Simulation summary

compound	symmetry	case	functional	remark	result
intermediate in the aqueous oxidation of the Si-Si bond of Si(OH)3-Si(SiH3)2GeH3 (a cluster model of SiGe) by H2O2	-	3 further explicit waters, etchant at 1 mol/L, multistep oxidation; at this point: adduct	ωB97M-V/SMD//B3LYP-D4	-	Si-Si Wiberg bond order (bond to the leaving group) 0.80; intrinsic atomic orbital charge on the central Si 1.56 e; intrinsic atomic orbital charge on the leaving Si -0.22 e
Ga_Ir substitutional defect in amorphous Ir<sub>45</sub>Ta<sub>55</sub>	-	site average	PBEsol on r²SCAN geometries	not checked against measurements; a learned potential made the glass; only 2 sites gave a value; sites were chosen for an easy hop of the host's atom	binding energy to a neighbouring Ir vacancy (positive if they attract) -0.11 eV; barrier to hop into a neighbouring Ir vacancy 0.80 eV
Ni(001)/Hf<sub>0.5</sub>Zr<sub>0.5</sub>O<sub>2</sub>(100)/Ni(001) heterostructure in short circuit with Hf<sub>0.5</sub>Zr<sub>0.5</sub>O<sub>2</sub> in the P42/nmc phase	-	8 cation planes thick, ordered alloy, clamped to the polar phase's lattice, pseudocubic indices, fourfold axis in the plane along the polar phase's long axis, fcc Ni strained to fit the film, abrupt single-domain model	PBEsol on r²SCAN+rVV10 geometries	not checked against measurements	energy relative to the same capacitor with a polar film 80 meV per formula unit; part of the energy relative to the polar capacitor that comes from the two interfaces and the field 0.19 J/m²
SiH<sub>2</sub>Cl<sub>2</sub> on hydroxylated α-Al<sub>2</sub>O<sub>3</sub> (0001) with 5.1 on-top OH and 5.1 bridging OH groups per nm²	-	coverage 0.73 per nm², reacted: split into SiOH3Cl (with OH from the surface, unbound) and Cl (on Al), 1 Si-Cl bond opened	r²SCAN+rVV10	not checked against measurements; other products may be lower	reactive adsorption energy from the gas (negative if exothermic) -1.27 eV
β-gallium oxide	C2/m, No. 12	Na atom occupying a Ga lattice site, Ga site, CN = 6 (O), d<sub>avg</sub> = 2.00 Å, M = 2 μB (q = +2), 1 μB (q = +1)	DD-r²SCAN	such barriers missed their lab check, and real ones can be far lower	Marcus capture barrier (electron capture at charge +2) 1.78 eV
alpha-quartz silica	-	Mg atom occupying a Si lattice site neighboring a P atom occupying a Si lattice site, total spin moment of 1 μB in the -2 charge state and 0 μB in the -3 charge state	DD-r²SCAN	one charge is never the lowest (negative U); the pair isn't bound at some charges; an unsure charge correction; one vibration describes it poorly; such barriers missed their lab check, and real ones can be far lower	classical capture barrier from the configuration-coordinate curves (electron capture at charge -2) 0.29 eV; Marcus capture barrier (electron capture at charge -2) 0.10 eV; Marcus capture barrier (hole capture at charge -3) 2.49 eV
hexagonal ruthenium (Ru)	P6<sub>3</sub>/mmc, No. 194	cleavage fracture on a (0001) plane decorated with Al_Ru substitutional defects, aluminum sheet concentration 5.26/nm², equivalent to 1 in every 3 primitive planar cells, neutral supercell, split at an interlayer distance of 2.13 Å	r²SCAN+rVV10 on r²SCAN geometries	the same calculation in r2SCAN missed its lab check	change in the relaxed work of separation per Al atom (its segregation energy from the crystal to the new surface, negative if it embrittles) -1.15 eV; relative change in the relaxed work of separation (from the pure crystal's) -14.8 %
O abstraction from HCOOH* to give CHOH* and O* on Mo(321) bearing 1.2 PhEt per nm²	-	1.67 nm² cell, PhEt: ethylbenzene	rev-vdW-DF2	this method missed its lab check on clean surfaces' barriers; any barrier to entering the layer is left out	energy of the transition state relative to the gas-phase reactant -1.41 eV